Computed values

| Compound | System | Functional | Result |
|---|---|---|---|
| corundum (aluminum(III) oxide) | La substitutional on Al neighboring a La substitutional on Al (La_Al–La_Al), charge 0, atom: Al with 6 O at 1.83 to 2.12 Å, 4.7 Å from the defect | r2SCAN meta-GGA | Bader charge of Al (ground state) 2.51 e; change in the Bader charge of Al (from the perfect crystal) 0.00 e |
| clean AlN(10-10) | surface Al atom (bonded to 3 N, and to Co of the adsorbate; level with the adsorbate-free surface's top heavy atom) beside intact adsorbed CoCp(CO)2, surface coverage 1.08 nm⁻² | r2SCAN on r2SCAN+rVV10 geometries | Bader charge of Al (ground state) 2.31 e; Bader charge of Al (with the core hole, counting its charge) 2.22 e |